[linear response in PBEsol, with spin-orbit coupling] D022 TaPt3: electron-phonon coupling λ, with spin-orbit coupling = 0.23
[linear response in PBEsol, with spin-orbit coupling] TlBi2 (P6/mmm): electron-phonon coupling λ, with spin-orbit coupling = 1.56